DFT results

Crystal; Case; Method; Remark; Oxygen-17 quadrupolar coupling C_Q [MHz]
a-InGaZnO₄ cooled at a rate of 3 × 10¹² K/s; O atom (bonded to 1 Ga and 3 Zn at 1.84 to 2.10 Å), sample 3, generated by quenching, no defect introduced; r²SCAN with semicore states; "such values missed their lab check; a learned potential made the glass"; -2.88